Calculated properties

crystal & symmetry & functional & result \\
\hline
ThCeBa2P4 & P2/m & r2SCAN+rVV10 & effective mass of electrons along the crystallographic b axis 2.2 m0; m_e* at 2° from the ab-plane normal 2.7 m0; effective mass of electrons at an angle of 2° to the crystallographic a axis 3.0 m0 \\
Cs2Sr2BiAs & P4mm & r2SCAN+rVV10 & m_n* parallel to the (001) plane 0.21 m0; electron effective mass along the c axis 0.26 m0 \\
BiCaSr2N & P4/mmm & r2SCAN+rVV10 & m_n* parallel to the (001) plane 0.13 m0; electron effective mass along the c axis 0.35 m0 \\
CeTeI & Pmmn & r2SCAN+rVV10 & effective mass of electrons along the crystallographic b axis 10 m0; electron m* (∥ a) 22 m0 \\
ordered NaSn0.5Si0.5S2 & Pmn21 & r2SCAN+rVV10 & effective mass of electrons along the crystallographic b axis 0.34 m0; electron m* (∥ a) 0.69 m0; electron effective mass along the c axis 0.80 m0 \\
Mo2BiAgO8 & I-4 & DFT (r2SCAN) & m_n* parallel to the (001) plane 1.2 m0; electron effective mass along the c axis 48 m0 \\
SnK2F4 & Fdd2 & DFT (r2SCAN) & electron m* (∥ a) 1.1 m0; electron effective mass along the c axis 1.3 m0; effective mass of electrons along the crystallographic b axis 1.4 m0 \\
AlSc3Te6 & Cmc21 & r2SCAN+rVV10 & electron m* (∥ a) 0.46 m0; effective mass of electrons along the crystallographic b axis 1.2 m0; electron effective mass along the c axis 1.5 m0 \\
InTlI2 & Amm2 & r2SCAN+rVV10 & electron m* (∥ a) 0.20 m0; effective mass of electrons along the crystallographic b axis 0.24 m0; electron effective mass along the c axis 0.46 m0 \\
Cs2ThBr2Cl4 & C2/m & r2SCAN+rVV10 & electron effective mass along the c axis 27 m0 \\
bismuth phosphate & I41/amd & DFT (r2SCAN) & m_n* parallel to the (001) plane 1.1 m0; electron effective mass along the c axis 1.0 m0 \\
HfCrAgS4 & P2 & DFT (r2SCAN) & effective mass of electrons at an angle of 15° to the crystallographic a axis 0.90 m0; effective mass of electrons along the crystallographic b axis 1.1 m0; m_e* at 15° from the ab-plane normal 2.2 m0 \\
BeCd3O4 & Pmn21 & DFT (r2SCAN) & electron m* (∥ a) 0.20 m0; effective mass of electrons along the crystallographic b axis 0.21 m0; electron effective mass along the c axis 0.22 m0 \\
Mn2SiP4O14 & C2/c & r2SCAN+U & effective electron mass at 10° to the c direction 0.50 m0; electron effective mass at 10° from the normal to the bc plane 0.51 m0; effective mass of electrons along the crystallographic b axis 0.53 m0 \\
Ca6AsP2N & P21/c & DFT (r2SCAN) & m_e* at 6° from the ab-plane normal 0.63 m0; effective mass of electrons in the plane perpendicular to that direction 0.44 m0 \\
CsKFe2I8 & C2/m & r2SCAN+U+rVV10 & effective mass of electrons along the crystallographic b axis 1.4 m0; effective mass of electrons at an angle of 14° to the crystallographic a axis 15 m0; m_e* at 14° from the ab-plane normal 46 m0 \\